Formula; Space group; System; experiment; Method; Result
MnV10; C2/m; -; -; r2SCAN; "a-axis lattice constant 13.92 angstrom; b-axis length 4.160 angstrom; c-axis length 4.911 angstrom; calculated density 6.590 g/cc; average nearest-neighbor distance 2.518 angstrom; angle β between the conventional lattice vectors a and c 90.15 deg"
Co8NbMg3; P3m1; substitutional cadmium impurity at the magnesium site (Cd_Mg) (next to 12 Co, 3 Mg and 1 Nb), substitution level 1/9; -; r2SCAN; "a-axis lattice constant 4.811 angstrom; c-axis length 7.838 angstrom; mean dopant–neighbour distance over the 16 closest atoms 2.859 angstrom; relative change in mean atomic volume 0.318 %"
ordered PtSe1.5Te0.5; P3m1; -; -; r²SCAN+D3(BJ); "a-axis lattice constant 3.819 angstrom; c-axis length 20.58 angstrom"
wurtzite CdSe; P63mc; -; a = 6.05 Å; r2SCAN; "a-axis lattice constant 4.340 angstrom; c-axis length 7.078 angstrom"